Simulation summary

Q: What does Boltzmann equation in the hybrid HSE06 give for Ba3Si6O12N2 (No. 147) (temperature: 300)?
A: The mean phonon thermal conductivity at 300 K from Boltzmann transport with the HSE06 hybrid functional is 2.42 W/(m·K), the phonon thermal conductivity κph in the direction where it is lowest, from the Boltzmann equation with HSE06 at 300 K is 1.62 W/(m·K), the κL anisotropy (max/min) at 300 K from the HSE06 phonon BTE is 1.75, the avg. phonon linewidth/frequency (300 K, BTE, HSE06) is 1.97 % and the proportion of lattice thermal conductivity due to interband phonon tunnelling at 300 K (Boltzmann transport, HSE06) is 15.18 %.